Calculated properties

Formula; Space group; Case; observed; Method; Remark; Result
tetragonal Cl2HK; I4/mcm; -; -; PET-MAD-S 1.6 (machine-learned potential); -; incompressibility 17 GPa
tetragonal AgCdGeNaSe4; I-4; under uniaxial strain of -0.5% in the [100] direction; -; HSE06 hybrid DFT; -; "computed direct gap Eg,dir 1.842 eV; total energy per atom referenced to zero strain 0.058 meV atom⁻¹; uniaxial normal stress (compression negative) -0.130 GPa"
tetragonal PtTa7; I4/mmm; -1.5% axial strain along [100] at fixed cross-section; -; HSE06 hybrid DFT; -; softest optical mode frequency at q = 0 (negative if unstable) 100.3 cm⁻¹
orthorhombic Fe5Ru; Cmmm; -; -; rev-vdW-DF2; -; magnetization M 2.09 Bohr magnetons per atom
hexagonal Mn3Si; P63/mmc; same cell size and shape as Mn3Ge; -; r2SCAN meta-GGA; doubtful; softest optical mode frequency at q = 0 (negative if unstable) 101.1 cm⁻¹
monoclinic O3Sc2; C2/m; -; O3Sc2 (Ia-3): density 3.864 g/cm³ (powder, given as specific gravity); r2SCAN meta-GGA; -; "density ρ 3.808 g/cm³; mean nearest-neighbour (NN) spacing 2.032 Å; lattice parameter a 11.82 Å; b 3.152 Å; unit-cell parameter c 6.756 Å; conventional-cell β 107.2 deg"
cubic Cr8N; Fm-3m; -; -; DFT (PBEsol); -; V/N 10.8 Å3/atom
Pb2CdI6; P-31m; -0.75% biaxial strain in the (0001) plane; -; r2SCAN+D3(BJ); -; softest optical mode frequency at q = 0 (negative if unstable) 18.50 cm⁻¹
MgHgSi2P4; I-4; -; -; HSE06 hybrid DFT; -; computed VBM–CBM gap 2.22 eV
LuScN2; C2/m; -; -; r2SCAN meta-GGA; -; V/N 12.4 Å3/atom
tetragonal GeN4SiZn2; I-42m; under uniaxial strain of -3% in the [001] direction; -; DD-RSH-CAM; -; computed VBM–CBM gap 3.86 eV
tetragonal Mo2V; I4/mmm; -; -; HISS; -; V/N 14.4 Å3/atom